At the r2SCAN level, Ca3ZnGa in Cmcm, No. 63 shows an imaginary part of the interband dielectric function at 3 eV of 6.1 and an imaginary part of the interband dielectric function at 5 eV of 4.3.